Task: estimate the r2SCAN ΔSCF on r2SCAN+rVV10 geometries result for a surface O atom (bonded to 2 Ga, and to Ti of the adsorbate; 1.8 Å below the adsorbate-free surface's top heavy atom) beside the adsorbed product of the step O-H* + TiCl4 → O-TiCl3* + HCl on OH-terminated β-Ga2O3(010) with 5.8 terminal and 5.8 bridging hydroxyls per nm² (at a coverage of 0.73/nm²) (remark: its lab check passed, but had no case like this; the product may have lower forms).
Answer: O 1s BE (vs. E_vac of the adsorbate-free surface, one-point calibration to experiment) 535.99 eV, O 1s core-level shift with respect to the substrate line 0.25 eV, initial-state O 1s chemical shift referenced to the substrate signal 0.54 eV and O 1s XPS shift due to final-state effects, measured from the substrate's own peak -0.29 eV

Task: estimate the rev-vdW-DF2 result for atomic F adsorbed on Si-terminated tetragonal WSi2(112) precovered with 4.8 Cl per nm² (1.24 nm² cell) (remark: the surface itself rearranges; the layer rearranges into a higher form than its reference, and a lower one may exist).
Answer: q_Bader(ads) -0.84 e, adsorption-induced work function shift Δφ -0.07 eV and highest-frequency harmonic mode of the adsorbate 661 cm^-1

Task: estimate the r2SCAN + Landauer transport result for Ru substituting for Si at the Σ5 (310)[001] symmetric tilt grain boundary in fluorite CoSi2 (1.12 solute atoms per nm²) (remark: this method missed its lab check on pure metals' clean boundaries; a lower structure may exist; may not be converged).
Answer: excess specific resistance relative to the clean boundary 0.39 fΩ m², specific resistance 2.75 fΩ m², average reflection probability R 68.6 % and ballistic Landauer conductance per unit area 0.2498 ×10¹⁵ S/m²

Q: What does DFT (r2SCAN) give for Ca on Hf's site in HfB2 in P6/mmm?
A: The Ca Bader charge is 1.17 e, the atomic magnetic moment of calcium is 0 μB, the V_rel is 4.2 Å3, the minimum Ca-B distance is 2.53 angstrom and the minimum Ca-Hf distance is 3.14 angstrom.

Q: What does r2SCAN+rVV10 give for a 5-atom Co cluster on α-cristobalite SiO2(101) with 4.9 single silanols per nm² (remark: this method missed its lab check; reactions weren't searched for, so a lower one may exist)?
A: The energy of the configuration with broken surface bonds relative to the lowest-energy intact one is -0.26 eV.

Q: What does PBEsol with a finer k-mesh on r2SCAN+rVV10 geometries give for a shorted capacitor of tetragonal (P4mm) PbTiO3 (001) between Cr(001) electrodes (16 cation planes thick, ending in TiO2 below and PbO above, bcc Cr strained to fit the film, abrupt single-domain model, polarized toward the top interface) (remark: the same calculation in HSE06 missed its lab check; carriers spilled into the film in r2SCAN+rVV10, so barriers and fields reflect a pinned band edge, not the interface)?
A: The electron injection barrier at the electrode from which the polarization points away is 0.27 eV, the Schottky barrier for electrons ΦBn (P toward the contact) is -0.06 eV, the Schottky barrier for holes ΦBp (P away from the contact) is 1.41 eV and the p-type SBH (polarization into the interface) is 1.74 eV.

Q: What does hybrid DFT (HSE06) give for a titanium interstitial defect in ordered Mg0.75Cd0.25Te in No. 215 (ordered alloy) (remark: a lower state may be missing; this method missed its lab check on levels)?
A: The zero-phonon line (ZPL) for hole capture at q = +1 is 1.42 eV, the reorganization energy for hole capture by the q = +1 defect is 0.29 eV, the mean energy of the phonons coupled to hole capture by a centre of charge +1 is 24 meV, the lower-bound estimate of the Huang–Rhys parameter S for hole trapping in charge state +1 is 12.3, the classical activation barrier to radiationless hole capture at a centre of charge +1 is 1.09 eV and the vertical emission energy for radiative hole capture by the +1 state is 1.13 eV.

Q: What does PBE0-D3(BJ)//ωB97X-D3(BJ) give for the gas-phase silylation GaF3 + Si2Cl6 → Ga(SiCl3)F2 + SiCl3F (remark: not checked against measurements)?
A: The ΔrH(298 K) is -88.9 kJ mol⁻¹.

Q: What does hybrid DFT (HSE06) give for a defect pair of magnesium substituting for gallium and a gallium monovacancy in wurtzite gallium nitride (net spin moment: 2 μB for charge +2, 1 μB for charge +1) (remark: the same atoms are lower as another defect; such energies were too low in their lab check)?
A: The photon energy of vertical emission on electron capture at charge +2, if radiative is 2.11 eV and the vertical hole photoionization energy of the defect in charge state +2 is 1.10 eV.

Task: estimate the r2SCAN+rVV10 + transition-state theory with a kT/h prefactor result for a regular As-As bond near the Al2O3/As-terminated GaAs(001) interface (1.5 Å into the GaAs from interface 2, the lower As-terminated (001) face of GaAs against Al2O3, total charge 0, reaction: among the atoms of As-As + H2, a step that breaks As-As, As-H, As-H, O-Al and Al-H and forms As-H, As-H and As-H) (remark: one path at one site in one model; a more direct path may be much lower; more than one step, with one saddle converged; r2SCAN's zero-point terms may not suit the hybrids; not checked against measurements).
Answer: decadic logarithm of the forward rate constant in 1/s, corrected for zero-point energy, at 125 °C 1.8, decadic logarithm of the forward rate constant in 1/s, corrected for zero-point energy, at 400 °C 6.6, log10 of the backward rate constant in s⁻¹, including ZPE correction, at 125 °C -2.2 and log10 of the backward rate constant in s⁻¹, including ZPE correction, at 400 °C 4.2

Q: What does hybrid DFT (HSE06) give for a defect pair of nitrogen substituting for oxygen and zirconium substituting for hafnium in monoclinic hafnia (charge +2, spin 1/2, on the O site with 3 Hf at a mean 2.08 Å, about C1 symmetry, nucleus: Hf with 6 O at 2.05 to 2.23 Å and 1 N at 2.24 Å, 2.24 Å from the atom with the most spin)?
A: The Voronoi atomic spin population ρ is -0.005 electrons and the integrated d spin density inside the atomic PAW sphere is -0.006 electrons.

Task: estimate the r2SCAN ΔSCF on r2SCAN+rVV10 geometries result for an O atom (in C5H7O2; bonded to C; accepting 2 H bonds from O) of reacted acetylacetone (enol) (split into C5H7O2 (on Zr) and H (on O)) on hydroxylated monoclinic ZrO2(001) surface (7.5 bridging OH/nm²) (at a coverage of 0.93/nm²) (remark: its lab check passed, but had no case like this; other products may be lower).
Answer: O 1s BE (vs. E_vac of the adsorbate-free surface, one-point calibration to experiment) 536.06 eV, O 1s core-level shift with respect to the substrate line 1.04 eV, initial-state O 1s chemical shift referenced to the substrate signal 0.06 eV and O 1s XPS shift due to final-state effects, measured from the substrate's own peak 0.98 eV

Task: estimate the transition-state theory with Eckart tunneling on ωB97M-V//ωB97X-D3(BJ) result for the gas-phase abstraction Ta(CH3)3Cl2 + CH3 → Ta(CH3)3Cl + CH3Cl (remark: not checked against measurements; strong spin-orbit coupling is left out).
Answer: log₁₀ of the rate coefficient in cm³ molecule⁻¹ s⁻¹ at 100 °C in the high-pressure limit -24.7, log₁₀ of the rate coefficient in cm³ molecule⁻¹ s⁻¹ at 200 °C in the high-pressure limit -22.1, log₁₀ of the rate coefficient in cm³ molecule⁻¹ s⁻¹ at 300 °C in the high-pressure limit -20.3 and log₁₀ of the rate coefficient in cm³ molecule⁻¹ s⁻¹ at 400 °C in the high-pressure limit -19.1

Task: estimate the ωB97M-V//r2SCAN+rVV10 result for the ligand transfer F* + SiBr4 → Br* + SiFBr3, which hands Br to a top In atom (originally bonded to 3 O and 3 F) on fluorinated bixbyite In2O3(111), with 3.4 F per nm² (1.78 nm² cell) (remark: not checked against measurements).
Answer: energy of the separated products relative to the separated reactants -1.14 eV, ΔE_rxn (separated reactants → adsorbed products, before desorption) -1.76 eV and desorption energy of the product molecule 0.62 eV

Q: What does r2SCAN on r2SCAN+rVV10 geometries give for a C atom (in C2H5; bonded to 3 H and C; one of 2 alike) of the adsorbed product of the step ZnEt* → Zn* + Et* (earlier: ZnEt2 dissociates at its bond to Et) on clean Ge(100)-p(2×2) with buckled dimers (at a coverage of 0.78/nm²) (remark: the product may have lower forms)?
A: The Bader effective charge of carbon in the ground state is -0.04 e, the final-state Bader charge of C, including the core-hole charge is -1.09 e and the Bader electrons gained by the adsorbate upon core-hole creation (overestimates the charge transfer) is 0.23.

Q: What does r2SCAN on HSE06 geometries give for Ge on La's site next to interstitial O in hexagonal La2O3 in P-3m1 (charge 0, spin 1/2, about C1 symmetry, nucleus: O with 1 Ge at 1.76 Å and 3 La at 2.55 to 3.11 Å, part of the defect, 2.19 Å from the atom with the most spin) (remark: this charge is never the stable one; in a test radical the isotropic part was over 25% off the all-electron value)?
A: The Fermi contact hyperfine coupling a_iso of ¹⁷O is -82.8 MHz and the anisotropic part b of the ¹⁷O hyperfine interaction (A∥ = a_iso + 2b) is -64.8 MHz.

Task: estimate the RPBE ΔSCF on r2SCAN+rVV10 geometries result for a surface Ir atom (bonded to 9 Ir, and to O of the adsorbate; 0.1 Å above the adsorbate-free surface's top heavy atom) beside the adsorbed product of the step AlMe2(OiPr) → AlMe(OiPr)* + Me* on bare Ir(111) slab (at a coverage of 0.98/nm²) (remark: its lab check passed, but had no case like this; the product may have lower forms).
Answer: Ir 4f7/2 binding energy (referenced to the Fermi level, calibrated to one measured line) 60.74 eV and Ir 4f7/2 core-level shift with respect to the substrate line -0.07 eV

Q: What does DFT (r2SCAN) give for interstitial C at the coincidence interface of tetragonal MoSi2(110) with O-terminated α-quartz SiO2(0001) (area per solute 1.59 nm², supercell with 9:7 surface cells, rotation angle 19°, in-plane strains in SiO2 of 4.4% and 4%) (remark: not checked against measurements; an idealized interface, with no sites tried inside the SiO2; the partner has distorted; the conductor would break within itself first; the fracture surfaces are metastable; the bare oxygen-rich face may have a lower form)?
A: The surface segregation energy of an interstitial solute from bulk MoSi2 onto the MoSi2 fracture surface (< 0 when bound) is -4.57 eV.

Q: What does rev-vdW-DF2 give for O on B's site beside O on N's site in free-standing monolayer h-BN (remark: the same atoms are lower as another defect; depends on the cell's size; a lower bound, as the guest's own compounds aren't counted; not checked against measurements)?
A: The formation energy at q = 0 under boron-rich conditions with O2 gas as the oxygen source is 0.40 eV and the formation energy at q = 0 under nitrogen-rich conditions with O2 gas as the oxygen source is 0.40 eV.

Task: estimate the r2SCAN+rVV10 result for lithium-doped Hf0.5Zr0.5O2, monoclinic P21/c polymorph, 6.25% cation-site substitution, 4.69% of O sites vacant as compensation (stress-free, Hf15Zr15Li2O61 SQS supercell, one configuration) (remark: not checked against measurements).
Answer: Hill average of the bulk modulus, KH 192 GPa and shear modulus (Voigt–Reuss–Hill average) 89 GPa

Task: estimate the HSE06 ΔSCF result for an Al atom (bonded to 4 O at 1.72 to 1.95 Å; 3.6 Å from the defect's centre; 3.0 Å into the amorphous Al2O3 from the interface) at a Si dangling bond (backed by two Si and one O) (charge +1; 0.1 Å into the Si from the interface) in a stack of Al2O3 on (001)-oriented Si (remark: atoms' shifts narrowly missed their lab check; one small model of the interface; the frozen core made Al's shifts 12% off in test molecules).
Answer: XPS binding-energy shift of Al 2p from the same atom's defect-free value 1.65 eV

Q: What does DD-PBE0 give for one F atom replacing one O atom in amorphous In-Ga-Zn oxide (In:Ga:Zn atomic ratio 10:1:1) (average over sites) (remark: a learned potential made the glass; not checked against measurements; a lower hop is often missed; one hop doesn't show how mobile it is; the sites that gave a value needn't be typical)?
A: The smallest single-hop migration energy barrier for F at charge +1 is 1.75 eV.

Q: What does r2SCAN+rVV10 give for a surface Si atom (bonded to 2 Cl, and to 2 F of the adsorbate; 2.4 Å above the adsorbate-free surface's top heavy atom) beside reacted ClF3 (split into Cl (on Si), 2 × F (on Si) and Cl2FSi (with Cl2Si from the slab, with no bond to the surface)) on Si(111), with one Cl on each top Si atom (coverage 0.87 per nm²) (remark: other products may be lower)?
A: The internuclear distance of the silicon-chlorine bond is 2.01 angstrom and the substrate–adsorbate bond distance d(Si–F) is 1.57 angstrom.

Q: What does DFT (r2SCAN) give for the Ru_Mo-C_i pair in molybdenum in No. 229 (cell with 108 lattice sites, defect–defect distance 3.56 Å, 2 bridging host atoms, C 6-fold coordinated to Mo) (remark: not checked against measurements)?
A: The binding energy Eb (positive values indicate an attractive interaction) is 0.055 eV.

Task: estimate the DFT (r2SCAN) result for a Ga atom (bonded to 4 O; 2.43 Å from the defect) at interstitial H (charge -1; as a hydroxyl; nearest metals Zn at 2.4 Å, Ga at 2.4 Å, Ga at 2.4 Å, Zn at 2.5 Å and Ga at 2.6 Å) in amorphous Ga-Zn-O with Ga:Zn = 2:1 (remark: such values missed their lab check; a learned potential made the glass; metals trap two of the electrons; includes a lasting rearrangement of the glass).
Answer: ⁷¹Ga quadrupole coupling constant (C_Q) 12.3 MHz and electric field gradient asymmetry parameter 0.69

Task: estimate the r2SCAN molecular dynamics result for the recoil ejection of CuS from the surface of pristine Cu(111) after an uptake of 1.5 S atoms nm⁻² (9.019 eV outward recoil normal to the surface applied to all of CuS including shared ligands, one trajectory, 9 Cu-Cu and 2 S-Cu bonds to the surface, Cu 1.60 Å below the highest atom, A = 0.66 nm², T = 0 K).
Answer: maximum displacement magnitude among slab atoms when the CuS has just cleared the surface 0.22 angstrom

Q: What does binary-encounter-Bethe (BEB) theory on G0W0 levels//ωB97X-D3(BJ) give for gaseous Mo(CO)4(CNMe) (name: tetracarbonyl(methyl isocyanide)molybdenum) (remark: not checked against measurements)?
A: The electron-impact ionisation rate coefficient for Maxwellian electrons at kT = 2 eV is 1.6e-15 m³/s, the electron-impact ionisation rate coefficient for Maxwellian electrons at kT = 3 eV is 8.4e-15 m³/s, the electron-impact ionisation rate coefficient for Maxwellian electrons at kT = 5 eV is 4.1e-14 m³/s and the electron-impact ionisation rate coefficient for Maxwellian electrons at kT = 10 eV is 1.8e-13 m³/s.

Q: What does harmonic transition-state theory on rev-vdW-DF2 give for the reaction Ru(CH2CHCHCH2)(PhEt)* + O* → Ru(CH2CHCHCH)(PhEt)* + OH* on Ru(10-15) precovered with 5.9 O per nm² (1.69 nm² cell, PhEt: ethylbenzene) (remark: this method missed its lab check on clean surfaces' barriers; the layer rearranges into a higher form than its reference, and a lower one may exist; the search may have missed a lower arrangement of the layer; may be too fast, as any rise to the separated fragments isn't counted)?
A: The base-10 logarithm of the per-site forward rate constant in s⁻¹ at 200 °C and unit coverages is 1.2, the base-10 logarithm of the per-site forward rate constant in s⁻¹ at 300 °C and unit coverages is 3.2 and the base-10 logarithm of the per-site forward rate constant in s⁻¹ at 400 °C and unit coverages is 4.6.

Q: What does DFT (r2SCAN) give for Co at the Σ3 (112)[1-10] symmetric tilt grain boundary in fcc Rh (most stable interstitial site, one solute atom per 0.71 nm²) (remark: this method missed its lab check)?
A: The segregation energy relative to a substitutional site in bulk Rh (negative = favorable segregation) is 1.38 eV.

Q: What does PBE0-D3(BJ)/SMD//B3LYP-D4 give for Ti–O bond cleavage in Ti(OH)F2-OTi(OH)3 (a cluster model of TiO2) by HCl in aqueous solution (3 more waters included explicitly, 1 mol dm⁻³ etchant with its components already associated, metal first takes up the new ligand) (remark: this method missed its lab check; the vibrations don't confirm a saddle; the metal has fewer neighbors than in many solids, so may react far more easily than its film; the metal may hold too few waters; ωB97M-V's barriers on metals are below measured ones; forms with a further bridge, which can be much lower, were left out)?
A: The Δ‡G at 25 °C (greatest increase from the reactants or any preceding local minimum, counting those off the path) is 52.5 kJ mol⁻¹ and the log₁₀(k_TST/s⁻¹) per bond (25 °C, [preassociated etchant] = 1 M) is 3.6.

Task: estimate the HSE06 on r2SCAN geometries result for an excess Au atom in non-crystalline Si2N2O (charge state +1, EF at midgap, averaged over the lowest-energy site of each cell) (remark: not checked against measurements; a learned potential made the glass).
Answer: solution energy referenced to the isolated Au atom -0.35 eV

Task: estimate the ωB97X-D3(BJ) result for the gas-phase protolysis Al(CH3)2Cl + CH3CH2OH → Al(CH3CH2O)(CH3)Cl + CH4.
Answer: 298 K reaction entropy at 1 bar -30.0 J/(mol K) and ΣZPE(products) − ΣZPE(reactants) 1.2 kJ mol⁻¹